First-principles data

zirconium diboride in P6/mmm, #191, migration of the silicon interstitial | PBEsol on r2SCAN geometries (remark: not checked against measurements; a lower path may be missing) | barrier to migration parallel to the (001) plane 4.29 eV
diffusion of the pair of substitutional Ta and a vacancy on Si sites along the (211) twin boundary in C11b WSi2 | RPBE (remark: not checked against measurements) | migration energy along [1-20] 3.22 eV | migration energy along [21-5] 3.61 eV | lowest activation energy for migration along the boundary minus that in the bulk 1.90 eV
diffusion of the pair of substitutional C and a vacancy on N sites in bulk rock-salt TiN | r2SCAN (remark: not checked against measurements) | migration barrier Em 4.55 eV
IrAl in Pm-3m, Si migration by the vacancy mechanism, on Al's site, paired with a vacancy of Al | optB86b-vdW on r2SCAN geometries (remark: not checked against measurements; an upper bound; activation energies built on it missed their lab check) | barrier to long-range 3D migration 2.30 eV | energy of the highest solute–vacancy exchange transition state above the lowest-energy solute–vacancy pair 1.54 eV